DFT results

monoclinic HfO2, pair made of a titanium-for-hafnium substitution and an yttrium-for-hafnium substitution (Ti(Hf)–Y(Hf)), most favourable atomic arrangement for each defect charge by HSE06 (remark: not checked against measurements) -> min eig(Pij), elastic dipole tensor, q = -1, EF − E_VBM = 0 (positive for expansion) -1.9 eV, middle eigenvalue of the elastic dipole tensor, charge state -1, EF at the valence band maximum (positive for lattice expansion) 2.6 eV, P1 in the -1 charge state for EF = Ev (elastic dipole principal values ordered P1 ≥ P2 ≥ P3, positive for dilatation of the crystal) 8.6 eV